[RPBE//rev-vdW-DF2] Al(N(CH₃)₂)(acac)* → Al(N(CH₃)₂)* + acac* on Al/Ni-terminated NiAl(110), acac: acetylacetonate: barrier height from the adsorbed reactant to the transition state = 1.84 eV
[r2SCAN+rVV10] SiMe3(NEt2) adsorbed on bare Mo(110), coverage 0.89 per nm², intact: substrate deformation energy E_def,sub = 0.10 eV, E(adsorbate in adsorbed geometry) − E(relaxed free adsorbate) = 0.44 eV, interaction energy between the distorted adsorbate and distorted surface = -1.71 eV, Ec^nl contribution to E_ads = -0.85 eV
[transition-state theory on r2SCAN+rVV10] native oxide of tungsten, modeled as amorphous WO₃ with 4.1 OH per nm², reaction O-H* + Hf(NMe2)4 → O-Hf(NMe2)3* + HNMe2 (Hf(NMe2)4 = tetrakis(dimethylamido)hafnium) at a full inhibitor layer of acetic acid (bound by AcOH + OH* → C2H3O2* + H2O; 3.4 per nm²), less one molecule per cell,, supercell area 1.46 nm², p_gas = 10 Pa (remark: not checked against measurements; from a constrained structure, not a true saddle; its electronic state is in doubt; may be too low, as electrons probably enter the slab's coarsely sampled conduction band; one patch of a glass that a learned potential made; the constraint may raise the top; with estimated vibrations): log10 of the site-normalised net rate (s⁻¹) at 150 °C, parallel reactions not considered = 4.1, log10 of the site-normalised net rate (s⁻¹) at 250 °C, parallel reactions not considered = 3.1, log10 of the site-normalised net rate (s⁻¹) at 350 °C, parallel reactions not considered = 1.8
[harmonic transition-state theory on rev-vdW-DF2] bond scission of adsorbed CH₂NH₂ that gives CH₂NH* and H* on cobalt (0001) (remark: this method missed its lab check on barriers): log10 of the forward rate constant in s⁻¹ at 200 °C = 4.2, log10 of the forward rate constant in s⁻¹ at 300 °C = 5.8, log10 of the forward rate constant in s⁻¹ at 400 °C = 6.9, log10(k_rev/s⁻¹) at 300 °C, per site at unit coverages = 3.1
[ωB97M-V//ωB97X-D3(BJ)] the gas-phase dissociation COF2⁻ → CF2⁻ + O (remark: not checked against measurements): dissociation energy at 0 K = 6.59 eV
[DFT-PBEsol] SrTiO₃ with the perovskite structure, (001) film clamped to the lattice of SrRuO3, space group Cc, pseudocubic axes a ≤ b (remark: the same calculation in r2SCAN+rVV10 missed its lab check; functionals disagree on how polar it is; the cell is polar, so this may be a frozen ferroelectric's response; its symmetry isn't settled; r2SCAN+rVV10 missed a lab check of how strain shifts anatase's soft mode; omits the quantum motion that keeps real SrTiO3 non-polar): soft-mode wavenumber along a = 20 cm⁻¹, wavenumber of the soft transverse optical phonon polarised along b = 20 cm⁻¹, soft-mode frequency ωs in the c direction = 94 cm⁻¹, a-axis soft-mode contribution normalized to the a-axis ionic dielectric constant = 0.48, soft-mode share of the b-axis lattice permittivity = 0.51, Δε_soft/ε_ion along c = 0.90
[HISS + transition-state theory with r2SCAN prefactors] V_O in a-In-Zn-O (In:Zn = 1:5), independent structural model 5 with 150 atoms (remark: a learned potential made the glass; not checked against measurements; the highest saddle's energy is only estimated): diffusion activation energy of the defect (charge state +2, 100–400 °C) = 1.52 eV, Arrhenius pre-exponential of the diffusivity as log10(D0 in cm²/s), q = +2, T = 100–400 °C = -0.7
[DFT-r2SCAN] missing O atom near the interface of amorphous SiO₂ with amorphous InGaZnO₄, atomistic model 2, 5.4 Å into the amorphous SiO2 from interface 1, total charge 0, reaction: Si-Si + a free H atom → Si• + H-Si, or a bridge of H (remark: one path at one site in one model; a doubtful saddle; no saddle lies above both ends; not checked against measurements): reverse energy barrier = 1.10 eV
[LDA on rescaled PBEsol geometries] (2 2 1)-oriented NTi surface (Fm3̄m, cubic), unreconstructed, vicinal to N-terminated (111), most stable step-edge termination (PBEsol, mid-range chemical potentials), lowest-coordinated atom 3-fold N, deficit of 0.67 N atoms per period relative to bulk plus terraces (remark: not checked against measurements): work function φ = 5.16 eV; vs measured: NTi (Fm-3m): work function 4.5 eV
[r2SCAN + Landauer transport] fcc Al(111) / Si-terminated fluorite CoSi2(111) junction, bottom-to-top order, 7:4 surface-cell match, maximum strain 0.3%, 19° twist between close-packed rows of successive crystals (remark: this method missed its lab check on sharp joins of pure metals; an idealized interface): Sharvin-corrected specific resistance = 1.71 fΩ m², mean reflection coefficient for electrons arriving from the bottom Al layer = 73.1 %, mean interface reflection probability for electrons from the upper CoSi₂ = 55.0 %, Landauer conductance per unit area = 0.3740 ×10¹⁵ S/m²
[ωB97M-V//r2SCAN+rVV10] a-Al₂O₃ (7.2 OH/nm²), reaction [C5H9O2]* + MoO2Cl2 → Cl* + [C5H9O2]MoO2Cl at a full inhibitor layer of pivalic acid (bound by tBuCOOH + OH* → C5H9O2* + H2O; 3.6 per nm²), less one molecule per cell,, 1.11 nm² supercell (remark: not checked against measurements; one patch of a glass that a learned potential made; the slab has a lower form): ΔEr for non-interacting reactants going to non-interacting products = 1.15 eV
[HISS] amorphous indium gallium oxide (1:2 In:Ga) with one O replaced by Cl, at an O site originally bonded to Ga at 1.79 Å, Ga at 1.83 Å (remark: a learned potential made the glass; not checked against measurements; one site in one model): trap depth Ec − Et (-1/+1) = 0.12 eV
[ωB97X-D3(BJ)] gaseous WCpH2⁺, triplet, cation of: (cyclopentadienyl)dihydridotungsten: Hirshfeld spin population on each terminal H atom bonded to the central W = 0.01
[r2SCAN+rVV10//rev-vdW-DF2] NH₃* + Br* → NH₂* + HBr* on Si-terminated TaSi₂(101̄2) (remark: the same calculation in rev-vdW-DF2 missed its lab check): activation energy relative to the separately adsorbed reactants = 1.50 eV
[DD-PBE0 on r2SCAN geometries] lanthanum interstitial in amorphous AlN, q = +1, EF = Eg/2 above the VBM, average of the lowest-energy sites of all cells (remark: not checked against measurements; a learned potential made the glass; the glass settled further in some cells): solution energy relative to a free lanthanum atom = -4.42 eV
[DFT-PBEsol] iron-doped tetragonal HfO₂ (space group P42/nmc) with Fe on 12.5% of its cation sites and compensating vacancies on 3.12% of its O sites, relaxed lattice parameters and positions (zero stress), one Hf₂₈Fe₄O₆₂ SQS, no configurational averaging (remark: not checked against measurements; the tetragonal cell is distorted, and is tetragonal only on average): pseudocubic lattice parameter, shortest axis = 5.037 angstrom, bpc (apc ≤ bpc ≤ cpc) = 5.073 angstrom, largest of the three pseudocubic cell lengths = 5.110 angstrom